First-principles data

Task: estimate the DFT-r2SCAN result for Al6N5As [No. 146] (under biaxial strain of +1% in the (0001) plane).
Answer: me* 0.26 m_0

Task: estimate the PET-OMat-S (machine-learned potential) result for ordered InP0.6As0.4 [No. 5].
Answer: volume per atom 28 Å^3/atom

Q: What does WC give for Al4CuNi4Ir [No. 8] (under biaxial strain of +3% in the (100) plane)?
A: The calculated E_gap is 0.0 eV.

Task: estimate the DFT (LDA) result for SnHgSeTe [No. 160].
Answer: volume per atom 26 Å^3/atom

Q: What does SCAN+rVV10 give for BaRuO3 [P21/m]?
A: The formation energy is -2.0 eV per atom.

Task: estimate the PET-OMat-S (machine-learned potential) result for LaNiGa3 [I4mm] (-0.75% uniaxial strain along [001]).
Answer: volume per atom 19 Å^3/atom

Q: What does DFT-HSE06 give for Zr2CoNiBi2 [P-4m2]?
A: The formation energy is -0.4 eV per atom.

Q: What does DFT-HSE06 give for InScTe2 [No. 166]?
A: The volume per atom is 31 Å^3/atom.

Q: What does rev-vdW-DF2 give for silver tricyanomethanide (AgC4N3) [No. 46] (pressurized to 6 GPa) (remark: doubtful)?
A: The me* is 2.40 m_0.

Task: estimate the HISS+SOC result for C7H8O2Te [No. 2] (pressurized to 1 GPa) (remark: doubtful).
Answer: direction-averaged hole mass mh (harmonic mean) 1.716 m_0

Q: What does DFT-PBEsol give for GaAl5N5As [No. 1]?
A: The direction-averaged hole mass mh (harmonic mean) is 0.726 m_0.

Task: estimate the DFT-r2SCAN result for Al3CuNi4 [No. 47].
Answer: mean density of states in a window of roughly ±0.2 eV centred on EF 0.570 states/eV per atom

Task: estimate the PET-OMat-S (machine-learned potential) result for L12 Ni3Co [No. 221] (remark: doubtful: the cell is unstable against strain in DFT).
Answer: G_VRH 94.61 GPa, E_Hill 243.3 GPa, C11 266.9 GPa, C12 150.8 GPa, C44 131.2 GPa and Poisson's ratio νH in the Hill approximation 0.286

Task: estimate the DFT-r2SCAN result for Au3YbB2 [No. 191] (remark: doubtful: two programs disagree under PBEsol).
Answer: formation energy 0.1 eV per atom

Task: estimate the DFT (LDA) result for Cd3ZnS3Se [R3m] (remark: doubtful: it includes the strain energy of another functional's geometry).
Answer: formation energy -0.6 eV per atom

Q: What does r²SCAN+D3(BJ) give for W2TaS2Se2Te2 [P3m1]?
A: The volume per atom is 22 Å^3/atom.

Task: estimate the PET-OMat-S (machine-learned potential) result for RuZr2Si2 [No. 71].
Answer: formation energy -0.9 eV per atom

Task: estimate the PET-OMat-S (machine-learned potential) result for AuNiBa6 [No. 163].
Answer: C44 6.97 GPa, Poisson's ratio νH in the Hill approximation 0.247, vL (polycrystal) 2.148 km s⁻¹, polycrystalline shear wave velocity 1.244 km s⁻¹ and Debye characteristic temperature from elastic data 111.0 K

Q: What does DFT-PBEsol give for PdSrP [No. 194]?
A: The lowest optical phonon frequency at Γ (imaginary shown as negative) is 75.01 cm-1.

Task: estimate the SevenNet-0 (machine-learned potential) result for Ni6Fe5Mn [No. 65].
Answer: bulk modulus K 121 GPa

Q: What does TPSS give for a 2D sheet of antimony trisulfide (Sb2S3)?
A: The electron affinity is 4.1 eV.

Task: estimate the r²SCAN+rVV10 result for Sn4CuAuNi2 [No. 164].
Answer: formation energy -0.2 eV per atom

Q: What does DFT (LDA) give for chalcopyrite CuGaTe2 [I-42d] (+3% uniaxial strain along [100], other dimensions held)?
A: The total energy per atom referenced to zero strain is 6.127 meV/atom and the σ (uniaxial, tension positive) is 2.484 GPa.

Q: What does MACE-MPA-0 (machine-learned potential) give for scandium aluminate (ScAlO3) [No. 148]?
A: The formation energy is -3.3 eV per atom.